DFT results

According to HSE06 hybrid DFT, TaNi4Al5 (space group P4/mmm) (remark: doubtful: it includes the strain energy of another functional's geometry) has a formation energy of -0.66 eV per atom.
According to PET-MAD-S 1.6 (machine-learned potential), AuLaSe (space group No. 129) has a volume of 28.2 Å³ per atom.
According to DFT (PBEsol), Cs2Se5 (space group No. 12) has a volume of 32.6 Å³ per atom.
According to HSE03, Mn4AlC2As (space group P-6m2) (spins ferromagnetic) (remark: doubtful) has a volume of 12.4 Å³ per atom.